Calculated properties

formula & symmetry & case & theory & remark & result & expt. \\
\hline
K₂Al₄SnTe₈ & C2, monoclinic & - & r2SCAN & - & magnetic moment per atom 0.00 Bohr magnetons per atom & - \\
Cu₂ZnBeTe₄ & I4̄2m, tetragonal & spin-orbit: if heavy & the Boltzmann equation for a metal (r²SCAN, scaled by Ziman's formula, with PBEsol's spin-orbit correction) & - & ρph(77 K) from Ziman's formula (r2SCAN, with any SOC correction) 6.37 μΩ cm & - \\
Cs₅Ta₄ReOF₂₈ & P1, triclinic & - & r²SCAN+rVV10 & - & density 5.12 g/cm3; E_hull (compound itself excluded from the hull) 38 meV per atom; E_coh per atom 5.22 eV per atom & - \\
AgInSeS & I2₁2₁2₁, orthorhombic & - & HSE06 & - & calculated Eg (direct) 1.25 eV; calculated fundamental gap including spin–orbit effects 1.23 eV; density 5.24 g/cm3; E_hull (compound itself excluded from the hull) 4 meV per atom & - \\
B3 ZnO & - & - & HSE06 & - & calculated Eg (direct) 2.40 eV & band gap 3.27 eV (zinc blende) \\
Sb2As4Te3 & P-3m1 & - & r²SCAN+D4 & - & formation energy 0.04 eV per atom & - \\
CuTaO₃ & R3̄c, rhombohedral & - & r²SCAN+U & - & B0 225 GPa & - \\
Zn₂Ga₁₀SiAs₂Te₁₃ & P1, triclinic & - & r2SCAN & - & formation energy -0.40 eV per atom & - \\
LaWB₄ & Pbam, orthorhombic & temperature: 300 & Boltzmann equation in PET-MAD, on a structure that the potential relaxed and DFT didn't & - & κL along the highest-κL direction (BTE, MLIP, 300 K) 40.80 W/(m·K); lowest principal lattice thermal conductivity (LTC) at room temperature from a phonon BTE calculation with a machine learning potential (MLP) 24.61 W/(m·K); anisotropy factor κ_lat(max)/κ_lat(min) at room temperature from the BTE with MLIP force constants 1.66; mean lattice contribution to the thermal conductivity at room temperature with all elements monoisotopic (Boltzmann equation, machine-learnt potential) 32.26 W/(m·K); MLIP-BTE average phonon linewidth normalized by frequency at room temperature 0.54 %; off-diagonal fraction κOD/κL at room temperature (phonon Boltzmann transport, MLFF) 0.62 % & - \\
PmCu₂BS₄(101̄4) slab & P3₁21, trigonal & - & r2SCAN & - & γ_surf 0.62 J/m2 & - \\
MoIrGa & F4̄3m, cubic & - & HSE06, intrinsic part, bands filled at 300 K & - & intrinsic spin Hall conductivity calculated with HSE06 93 ħ/e S/cm; collinear spin Hall conductivity from HSE06 with spins parallel to the spin current 0 ħ/e S/cm & - \\
PdPt₄S₅(122) slab & P4₂/m, tetragonal & - & r2SCAN & may be polar & γ_surf 1.12 J/m2 & - \\
SrGe(BO₃)₂ & R3̄, rhombohedral & - & G₀W₀@r²SCAN (with r²SCAN's spin-orbit coupling added) & - & calculated smallest direct gap from G0W0 with spin-orbit coupling 8.02 eV; calculated offset of the smallest direct gap above the band gap in G0W0 with SOC 0.32 eV & - \\
V₆CoGa & P4/mmm, tetragonal & - & r2SCAN & - & calculated VBM–CBM gap 0.00 eV & - \\
LiCo4GaO8 & R-3m & - & r²SCAN+U & - & modulus of rigidity 97 GPa; elastic modulus (E) 250 GPa & - \\
ZnI3 & C2 & - & r²SCANh & - & atomic volume 42.7 Å³ per atom & - \\
LiAl₃(213) slab & I4/mmm, tetragonal & - & r2SCAN & - & γ_surf 0.82 J/m2 & - \\
Zr₄RhH₁₂ & Im3̄m, cubic & - & r2SCAN & - & density 5.64 g/cm3; E_coh per atom 3.55 eV per atom; density of states at the Fermi level 0.181 per eV per atom & - \\
La₂Sc₃S₆ & C2/m, monoclinic & - & r²SCAN+rVV10 & - & magnetic moment per atom 0.00 Bohr magnetons per atom & - \\
CuIn₅S₈ & F4̄3m, cubic & temperature: 300 & Boltzmann equation in PET-MAD, on a structure that the potential relaxed and DFT didn't & - & off-diagonal fraction κOD/κL at room temperature (phonon Boltzmann transport, MLFF) 8.63 %; relative contribution of four-phonon processes to the scattering of heat-carrying modes at room temperature, from the Boltzmann transport equation with a machine-learned potential 9.1 %; mean free path above which phonons carry half of the heat at room temperature (Boltzmann transport, machine-learned potential) 49.7 nm; lattice thermal conductivity along the a axis at room temperature from the Boltzmann transport equation with a machine learning interatomic potential 3.19 W/(m·K); lattice thermal conductivity along the b axis at room temperature from the Boltzmann transport equation with a machine-learning potential 3.19 W/(m·K); lattice thermal conductivity along the c axis at room temperature (BTE, MLIP) 3.19 W/(m·K) & - \\
AlTi₃Mo₂N₃ & P4/mmm, tetragonal & - & r2SCAN & - & density 6.43 g/cm3; E_hull (compound itself excluded from the hull) 192 meV per atom; E_coh per atom 6.00 eV per atom; density of states at the Fermi level 0.44 per eV per atom & - \\
Cs₃InSb₂ & Immm, orthorhombic & temperature: 300 & Boltzmann equation in the hybrid HSE06 & - & direction-averaged lattice thermal conductivity κ_lat at room temperature from the HSE06 phonon BTE 0.24 W/(m·K); HSE06 Boltzmann-transport lattice thermal conductivity κl along the poorest-conducting direction at room temperature 0.22 W/(m·K); ratio of maximum to minimum directional lattice thermal conductivity at room temperature from the Boltzmann transport equation with HSE06 1.21; mean relative phonon linewidth at room temperature (BTE, HSE06) 6.98 %; relative weight of the Wigner coherence term in κ_lat at room temperature (BTE with the HSE06 hybrid functional) 27.44 % & - \\
Pb₆ZrO₈ & P2₁/c, monoclinic & - & r2SCAN & - & atomic volume 20.3 Å³ per atom & - \\
2H-MoSe₂ & - & - & HSE06 & - & calculated Eg (direct) 1.72 eV & smallest direct gap 1.42 eV (bulk) \\